When RbKTeO3 [#147] is calculated with DFT (r2SCAN), the avg. Bader charge (Rb) is 0.86 e, the avg. Bader charge (K) is 0.86 e, the avg. Bader charge (Te) is 2.12 e and the avg. Bader charge (O) is -1.28 e.
When Nb2Mn21B6 [#225] is calculated with DFT (r2SCAN), the avg. Bader charge (Nb) is 0.81 e, the avg. Bader charge (Mn) is 0.25 e and the avg. Bader charge (B) is -1.14 e.